Calculated properties

Task: estimate the r2SCAN+rVV10 result for InCd₂AgS₄ (space group Pmn2₁).
Answer: volume 24.7 Å³/atom

Q: What does rev-vdW-DF2 give for Bi₃AsTe₃S₃ (space group Cm)?
A: The volume is 29.1 Å³/atom.

Task: estimate the r2SCAN+rVV10 result for DyInO3 (space group Pnma).
Answer: volume 12.8 Å³/atom

Q: What does r2SCAN give for ZnRhSc₄ (space group F-43m)?
A: The volume is 20.1 Å³/atom.

Q: What does r2SCAN give for BiAg₄Mg₅ (space group P4/mmm)?
A: The volume is 19.8 Å³/atom.

Task: estimate the r2SCAN result for PtTi₃C₂ (space group P6₃/mmc).
Answer: volume 12.1 Å³/atom

Task: estimate the r2SCAN result for AgMn₃ (space group Pm-3m).
Answer: volume 15.7 Å³/atom

Task: estimate the r2SCAN result for Sc₅Se₅S₂ (space group C2/m).
Answer: volume 21.3 Å³/atom